Simulation summary

Compound & Theory & Remark & Result \\
\hline
YLuO$_3$/SrSn$_{0.75}$Ti$_{0.25}$O$_3$ heterojunction, coherently strained to (001)-oriented SrSn$_{0.75}$Ti$_{0.25}$O$_3$ & a dielectric-dependent hybrid + spin-orbit coupling & - & valence-band edge of YLuO$_3$ above that of SrSn$_{0.75}$Ti$_{0.25}$O$_3$ 0.687 eV; computed energy gap of YLuO$_3$ 6.360 eV; computed energy gap of SrSn$_{0.75}$Ti$_{0.25}$O$_3$ 5.160 eV \\
SrHfO$_3$/KTa$_{0.25}$Nb$_{0.75}$O$_3$ heterojunction, coherently strained to (001)-oriented Ba$_{0.5}$Ca$_{0.5}$HfO$_3$ & a dielectric-dependent hybrid + spin-orbit coupling & - & valence-band edge of SrHfO$_3$ above that of KTa$_{0.25}$Nb$_{0.75}$O$_3$ -0.675 eV; computed energy gap of SrHfO$_3$ 6.433 eV; computed energy gap of KTa$_{0.25}$Nb$_{0.75}$O$_3$ 2.853 eV \\
BaTiO3/La0.5Y0.5ScO3 on SrTiO3(001) & a dielectric-dependent hybrid + spin-orbit coupling & - & valence-band edge of BaTiO$_3$ above that of La$_{0.5}$Y$_{0.5}$ScO$_3$ 0.094 eV; computed energy gap of BaTiO$_3$ 3.203 eV; computed energy gap of La$_{0.5}$Y$_{0.5}$ScO$_3$ 6.366 eV \\
β-(Al$_{0.125}$Ga$_{0.875}$)$_2$O$_3$/β-(Al$_{0.625}$Ga$_{0.375}$)$_2$O$_3$ heterojunction, coherently strained to (010)-oriented β-Al$_{1.5}$Ga$_{0.5}$O$_3$ & a dielectric-dependent hybrid + spin-orbit coupling & this method failed a lab check: barrier for holes & valence-band edge of β-(Al0.125Ga0.875)2O3 above that of β-(Al0.625Ga0.375)2O3 0.135 eV \\